[r²SCAN+U] CdNi(TeO3)2 (space group P1): VB1–VB2 splitting in the spin channel of the VBM = 0.26 eV
[r²SCAN+rVV10] orthorhombic Cs2FeTe2 (space group Ibam, no. 72): VB1–VB2 splitting in the spin channel of the VBM = 0.00 eV
[r²SCAN+U] hexagonal FeScO3 (space group P6_3/mmc, no. 194): VB1–VB2 splitting in the spin channel of the VBM = 0.00 eV
[r²SCAN+U] rhombohedral CuCoO3 (space group R-3, no. 148): VB1–VB2 splitting in the spin channel of the VBM = 0.00 eV
[r2SCAN meta-GGA] orthorhombic SrCu2O3 (space group Cmmm, no. 65): VB1–VB2 splitting in the spin channel of the VBM = 0.11 eV
[r²SCAN+U] trigonal MgMoF6 (space group P-31c, no. 163): VB1–VB2 splitting in the spin channel of the VBM = 0.00 eV
[r2SCAN meta-GGA] monoclinic Cu2C2N3H2Br2 (space group C2/c, no. 15): VB1–VB2 splitting in the spin channel of the VBM = 0.00 eV
[r²SCAN+U] monoclinic CoFe(PO4)2 (space group P2_1/m, no. 11): VB1–VB2 splitting in the spin channel of the VBM = 0.01 eV
[r²SCAN+U] CeSiBO5 (space group P31): VB1–VB2 splitting in the spin channel of the VBM = 0.00 eV, depth of the opposite-spin valence-band top below the VBM = 2.23 eV
[r2SCAN meta-GGA] tetragonal Sr2NiN2 (space group I4/mmm, no. 139): VB1–VB2 splitting in the spin channel of the VBM = 0.17 eV
[r2SCAN meta-GGA] tetragonal Nd2Fe2O3Se2 (space group I4/mmm, no. 139): VB1–VB2 splitting in the spin channel of the VBM = 0.18 eV
[r²SCAN+U] cubic Ra2FeSbO6 (space group Fm-3m, no. 225): VB1–VB2 splitting in the spin channel of the VBM = 0.01 eV
[r2SCAN meta-GGA] trigonal RbPdCr2O8 (space group P-3, no. 147): VB1–VB2 splitting in the spin channel of the VBM = 0.85 eV
[r²SCAN+U] trigonal RbNaMoF6 (space group P-31c, no. 163): VB1–VB2 splitting in the spin channel of the VBM = 0.00 eV
[r2SCAN meta-GGA] BiSc2IrO8 (space group Cmmm): VB1–VB2 splitting in the spin channel of the VBM = 0.18 eV
[r²SCAN+rVV10] rhombohedral FrRuCl6 (space group R-3m, no. 166): VB1–VB2 splitting in the spin channel of the VBM = 0.01 eV
[r²SCAN+U] Rb2KMoO4 (space group C2): VB1–VB2 splitting in the spin channel of the VBM = 2.80 eV
[r²SCAN+U+rVV10] Cs2MgVCl6 (space group P-3m1): VB1–VB2 splitting in the spin channel of the VBM = 0.00 eV
[r²SCAN+U+rVV10] trigonal TlMgMnCl6 (space group P-3, no. 147): VB1–VB2 splitting in the spin channel of the VBM = 0.00 eV
[r2SCAN meta-GGA] tetragonal PuHO (space group P4/nmm, no. 129): VB1–VB2 splitting in the spin channel of the VBM = 0.02 eV
[r²SCAN+U] triclinic V4O7F5 (space group P1, no. 1): VB1–VB2 splitting in the spin channel of the VBM = 0.91 eV
[r2SCAN meta-GGA] hexagonal Cs3Mn2H9 (space group P6_3/mmc, no. 194): VB1–VB2 splitting in the spin channel of the VBM = 0.00 eV
[r²SCAN+U] monoclinic Cs2VH4F10 (space group P2_1/c, no. 14): VB1–VB2 splitting in the spin channel of the VBM = 0.00 eV, depth of the opposite-spin valence-band top below the VBM = 2.52 eV
[r²SCAN+U] rhombohedral CrF3 (chromium(III) fluoride) (space group R-3c, no. 167): VB1–VB2 splitting in the spin channel of the VBM = 0.00 eV